Computed values

Formula; Symmetry; Case; Method; Remark; Highest Γ-point phonon frequency [1/cm]; experiment
SnTe4Zn3; P-43m, No. 215; -; r²SCAN; without LO-TO splitting; 157; -
GaSe; Fm-3m, No. 225; -; LDA; without LO-TO splitting; 105; GaSe (ε, P-6m2): highest zone-centre phonon = 308 cm⁻¹ (298 K, A1' mode, Raman)
HfNRu; P4/nmm, No. 129; -; HSE; without LO-TO splitting; 659; -
LaAuSe2; Pnnm; -1.5% biaxial strain in the (010) plane; GGA-PBEsol; without LO-TO splitting; 226; -
Se4Sn3Te2; P-3m1, No. 164; -1.6% uniaxial strain along [11-20]; rVV10; without LO-TO splitting; 211; -
Sr2AsBr; R-3m; +1.2% biaxial strain in the (0001) plane; r²SCAN; without LO-TO splitting; 155; -
MnTa4; I4/m, No. 87; -; PET-OMat-S (machine-learned potential); without LO-TO splitting; 212; -
MoSi2-type AlAu2; I4/mmm, No. 139; -; EAM (force field); without LO-TO splitting; 225; -
NiSiZr; P4/nmm, No. 129; -; GGA-PBEsol; without LO-TO splitting; 384; -
Al2Te3; Imm2, No. 44; -; PET-OMAD-S (machine-learned potential); without LO-TO splitting; 348; -
KCd2GaSe4; I-4; -; r²SCAN; without LO-TO splitting; 225; -
BaNiS3; P6_3/mmc, No. 194; -; GGA-PBEsol; without LO-TO splitting; 360; -